Calculated properties

[r2SCAN+U] triclinic MgMnB2O5 (P-1), (10-1) slab: surface energy = 0.69 J/m2
[r2SCAN] HgGeTeO6 (P312): net moment = 0.00 μB/atom
[r2SCAN] tetragonal YTcSi (P4/nmm): volume = 19.2 Å³/atom
[r2SCAN] La3In5O12 (Pm), (100) surface: surface energy = 1.14 J/m2
[r2SCAN+rVV10] triclinic La3InTe6 (P-1): shear modulus = 21 GPa, Young's modulus = 54 GPa
[r2SCAN] trigonal ZrTiInN (P-3m1): shear modulus = 94 GPa, Young's modulus = 231 GPa
[r2SCANh] tetragonal Ag2ZnGeTe4 (I-4): energy of formation = -0.26 eV/atom
[r2SCAN] rhombohedral Ca3PbSe4 (R-3m), (01-18) slab: surface energy = 0.38 J/m2